At the HSE06 hybrid DFT level, AlPO₄ [Cmmm] shows a calculated band gap of 5.45 eV. Experimentally, AlPO4 (phase not stated) has an optical gap of 8.1 eV.

At the HSE06 hybrid DFT level, orthorhombic FeTe₂ shows a calculated band gap of 1.09 eV. When it is measured, the band gap is 0.92 eV (marcasite, polycrystal, thermal gap, from data above 600 K).

At the r2SCAN meta-GGA level, HfTiH₃ [C2/m] shows a formation energy of -0.50 eV per atom.

At the r2SCAN+rVV10 level, K₂TeSe₄ [C2/m] shows a formation energy of -0.74 eV per atom.

According to DFT (PBEsol), SrAlSn [P63mc] has a logarithmic average phonon frequency ω_log of 9.8 meV, a clean-limit London penetration depth of 68 nm, a superconducting coherence length in the clean limit of 498 nm, a relative spread of the superconducting gap Δ_k across the Fermi surface of 58 %, a λ⟨ω²⟩ of 105 meV² and a thermodynamic critical field H_c at 0 K of 7 mT.

At the r2SCAN meta-GGA level, La₄P₃Se [Pm3̄m] shows a r2SCAN electron-phonon resistivity at 300 K in the lowest-resistivity direction of 26.08 μΩ cm, a resistivity ratio of the least conductive to the most conductive direction at the r2SCAN level of 1, a r2SCAN electron-phonon resistivity at 77 K in the Ziman approximation of 3.62 μΩ cm, a r2SCAN phonon-limited TCR at 300 K of 0.37 % per K, a Drude mean free time of electrons at 300 K from the r2SCAN functional of 18.3 fs and a ħω_p (r²SCAN) of 3.20 eV.

At the HSE06 hybrid DFT level, cubic perovskite KBeH₃ shows a calculated band gap of 1.24 eV.

According to r2SCAN meta-GGA, ZrTi3H4 [Cmmm] (remark: the magnetic order is undecided) has a magnetic moment of 0.01 μ_B/atom.